Calculated properties

r2SCAN+rVV10 gives SiC2N4(111) (distorted by relaxation) grown on Ru(0001) (remark: this method missed its lab check) an ion-clamped dielectric constant of the film's bulk crystal perpendicular to the film plane of 2.49.